DFT results

- subsurface B interstitial at the Al-terminated θ-CuAl₂(001) surface, areal boron concentration 1.4 nm⁻², lowest-energy configuration with the atom 2.15–5 Å below the surface: rev-vdW-DF2 wavenumber ν̃ of the lowest of three localised boron vibrations in a static lattice 376 cm^-1, vibrational wavenumber of B in the frozen host (intermediate mode of three) 397 cm^-1, frequency ν of the stiffest of the three localized B modes with the host held fixed 655 cm^-1
- β-phase Si₃N₄ (0001) surface with areal densities of 6.0 NH₂/nm² and 6.0 NH/nm², band of the C-C stretch of CH3 bonded to C (mixed with the N-C stretch of CH3 bonded to N; the higher in wavenumber of 2 such; 2 modes per cell) at the reacting site before the step N-Hf(NH2)(NEtMe)2* + NH3 → N-Hf(NH2)2(NEtMe)* + HNEtMe (earlier: Hf(NEtMe)4 binds at N-H and loses NEtMe as HNEtMe, then NH3 replaces the grafted group's NEtMe with NH2, releasing HNEtMe), supercell cross-section 1.5 nm²: rev-vdW-DF2 (remark: such values missed their lab check in r2SCAN+rVV10) intensity-weighted mean harmonic frequency 1025 cm^-1